First-principles data

formula; symmetry; theory; formation energy [eV per atom]
Cs6YSb3; P21/m; r²SCAN+rVV10; -0.7
CoN₃₂Si₁₄Tc; P1̄, triclinic; r²SCAN; -0.5